Within r2SCAN ΔSCF, an O atom (of a hydroxyl; neighbours Zn at 1.97 Å (which has 4 O), Zn at 2.01 Å (4 O), Zn at 2.06 Å (4 O); H at 1.006 Å; 1.01 Å from the defect) at interstitial H (charge +1; as a hydroxyl; nearest metals Zn at 2.2 Å, Zn at 2.3 Å, Zn at 2.4 Å, Zn at 2.5 Å and Zn at 2.6 Å) in non-crystalline In-Zn oxide of metal composition In:Zn = 1:5 (remark: a learned potential made the glass; without the cell's charged background, about 0.2 eV higher per unit of positive charge) is found to have an E_B(O 1s) − ⟨E_B(O 1s, defect-free film)⟩ of 1.68 eV. the formation of CH₃N(CH₂)NH₂* and H* from (CH₃)₂NNH₂* on the Mo(110) slab with Cp preadsorbed at a surface density of 2.3 nm⁻² (1.75 nm² cell) was studied in optB88-vdW//rev-vdW-DF2 (remark: the same calculation in rev-vdW-DF2 missed its lab check on clean surfaces' barriers; the clean surface's cell may differ in width), where its transition-state energy relative to that on the clean surface, both referenced to the gas phase equals 0.56 eV. An O atom (bonded to 1 In and 2 Zn at 1.92 to 2.07 Å) in non-crystalline In-Zn oxide of metal composition In:Zn = 1:2 (defect-free, quenched sample 3) was studied in r2SCAN with semicore states (remark: such values missed their lab check; a learned potential made the glass), where its ¹⁷O quadrupole coupling constant (C_Q) equals 4.43 MHz. Within HSE06 on r2SCAN+rVV10 geometries, w-ZnS:Mg with Mg at 33.3% of cation sites (stress-free, one quasi-random Zn32Mg16S48 cell, lowest unconstrained path found for polarization reversal in 48 formula units) (remark: not checked against measurements) is found to have an activation barrier for ferroelectric switching of 62.9 meV per formula unit. Substitutional As on the Si site at the C core of the basal 90° Shockley partial dislocation in hexagonal SiC (carborundum) (P6₃mc) (4H polytype, Burgers vector 1/3⟨1-100⟩, line along ⟨11-20⟩, glide plane (0001), core structure: glide set, with the single-period reconstruction, one defect per 12.3 Å of line) was studied in r²SCAN, where its shortest interatomic distance from As in the bulk crystal (charge state +1) equals 1.92 Å and its Löwdin atomic charge on As in the bulk (q = +1) equals 1.20 e. Within DD-PBE0 on HSE06 geometries, Si_Al–Ti_Al in wurtzite aluminium nitride (P6₃mc) (charge 0, spin 1, about C1 symmetry, nucleus: Ti with 4 N at 2.06 to 2.18 Å, part of the defect and with the most spin) (remark: transition-metal guests' couplings missed their lab check; the orbital term is left out, and may be large) is found to have an axial component of the ⁴⁷Ti hyperfine tensor, (A∥ − a_iso)/2 of -3.45 MHz. Vacancy-mediated Mn diffusion in cubic ZrC (zirconium(IV) carbide) (Fm3̄m) (on Zr's site, paired with a vacancy of Zr) was studied in r²SCAN, where its net Bader charge of the Mn atom in the transition state equals 0.98 e, its local magnetic moment on Mn in the transition state equals 2.57 μB, its defect relaxation volume in the saddle-point configuration equals 2.5 Å³ and its shortest Mn-C interatomic distance at the saddle point equals 1.93 Å. Li_Mg–Va_O in rock salt magnesium monoxide (charge +1, atom: Mg with 5 O at 1.96 to 2.07 Å, 2.3 Å from the defect) was studied in HSE06 ΔSCF on r2SCAN geometries (remark: such values missed their lab check, which had only other elements; the frozen core may make Mg's shifts 10 to 20% too large), where its Mg 2p binding energy shift with respect to the pristine bulk equals 0.74 eV. Within PBEsol ΔSCF on r2SCAN+rVV10 geometries, a surface O atom (bonded to 3 Hf; 3.9 Å below the adsorbate-free surface's top heavy atom) beside reacted SiMe2Cl2 (split into C2H6ClSi (on O) and Cl (on Hf)) on a-HfO₂ (6.7 OH/nm²) (coverage 0.84 per nm²) (remark: its lab check passed, but had no case like this; one small patch, and a learned potential made the glass; other products may be lower) is found to have an O 1s core-level binding energy (CLBE, from the surface's pre-adsorption vacuum level, aligned to one measured peak) of 534.34 eV and an O 1s chemical shift referenced to the substrate's own O 1s line of -0.17 eV. Within r²SCAN, an O atom (bonded to 1 In and 2 Ga; 3.59 Å from the defect) at interstitial H (charge -1; as a hydroxyl; nearest metals Zn at 2.4 Å, Ga at 2.4 Å, Ga at 2.5 Å, Ga at 2.7 Å and In at 2.9 Å) in amorphous In-Ga-Zn-O (In:Ga:Zn = 3:2:1) (remark: not checked against measurements; a learned potential made the glass; metals trap two of the electrons, and in HSE06 such forms are almost never as stable as charge +1; includes a lasting rearrangement of the glass; without the cell's charged background, about 0.2 eV higher per unit of positive charge; with the core hole its sign may differ) is found to have an O 1s binding energy shift in the initial-state approximation, relative to the O mean in the pristine film of -0.18 eV and an initial-state chemical shift of the O 1s XPS binding energy from the same atom's defect-free value of -0.06 eV. Within r2SCAN+rVV10, the band of the antisymmetric Ga-N stretch of N bonded to three Ga and Mo (mixed with the Ga-N stretch of N bonded to three Ga and Mo; the 2nd highest in wavenumber of 3 such; one mode per cell) at the reacting site after the step MoO2Cl2 → MoO2Cl* + Cl* on bare GaN(101̄0) surface (1.0 nm² cell) (remark: not checked against measurements; the product may have lower forms) is found to have an infrared intensity per cell for polarization perpendicular to the surface of 22 km/mol. a bilayer of ZrSSe (S-Zr-Se from the bottom) on SnS₂ in AbC BaC stacking (sites lettered from the bottom, anions in capitals, strained to a common lattice) was studied in DFT-LDA (remark: not checked against measurements), where its valence band edge E_v relative to the vacuum above the top surface equals -5.908 eV and its E_CBM − E_vac (top side) equals -5.518 eV. Within ωB97M-V/C-PCM//B3LYP-D4, aqueous-phase scission of the silicon–germanium bond in Si(GeH₃)(OH)₂-GeH₃ (a molecular model for SiGe) by the OH⁻ ion (2 further explicit waters, etchant at 1 mol/L, associative path) (remark: this method missed its lab check; ωB97M-V's barriers for Ge and SiGe are far above those from measured etch rates) is found to have a maximum Gibbs energy rise from the reactants or any minimum to a later transition state at 25 °C of 50.2 kJ/mol and a log₁₀(k_TST/s⁻¹) per bond (25 °C, [etchant] = 1 M) of 4.0. Within r2SCAN on an unrelaxed geometry taken from a crystal, gaseous Ti(C13H19)2 (C13H19 has SMILES C=C(C)[CH-]C1=CCC2CC1C2(C)C) (from the crystal with space group P212121, 8 formula units per primitive cell) is found to have an E[S = 1] − E[S = 0] of 87 kJ/mol. clean alpha-phase Al₂O₃(11̄02) substrate after PH₃ adsorption (coverage 0.82 per nm², intact) was studied in r2SCAN+rVV10, where its shortest bond from adsorbate P to surface Al equals 2.52 Å and its largest change in P-H bond length on adsorption equals -0.012 Å. gas-phase ligand exchange between PtH(CH₃)(CO)₂ and AlH₃ to form PtH₂(CO)₂ and AlH₂(CH₃) was studied in ωB97X-D3(BJ), where its length of the newly formed Pt–H bond in the first product equals 1.60 Å, its Mayer's bond order for the new platinum-hydrogen bond in the first-listed product equals 0.85, its Hirshfeld charge of Pt in the first product equals 0.11 e, its Al-C distance (new bond, second product) equals 1.95 Å, its Mayer bond order of the second product's new aluminum–carbon bond equals 1.07 and its Hirshfeld charge on Al in the second product equals 0.52 e.